First-principles data

- Ga2CaSe4 (space group Fddd, No. 70), gallium monovacancy (V_{Ga}), 32h site at (0.08, 0.3, 0.25): r²SCAN with HSE06 band edges (remark: further charges may be stable) zero phonon line (electron capture at charge -2) 1.19 eV, relaxation energy (electron capture at charge -2) 0.48 eV, mean phonon energy (electron capture at charge -2) 21 meV, lower bound on the Huang Rhys factor (electron capture at charge -2) 23.1, classical barrier to nonradiative capture (electron capture at charge -2) 0.26 eV, emission peak if radiative (electron capture at charge -2) 0.71 eV
- ZrHfO4 (space group Pc, No. 7), lanthanum-aluminum pair (La_{Zr}–Al_{Zr}), ordered arrangement of the alloy atoms: r2SCAN (remark: the host may rearrange around Al_Zr–La_Zr(0)) binding energy (positive if they attract) (Al_Zr(0) + La_Zr(0) → Al_Zr–La_Zr(0)) 1.22 eV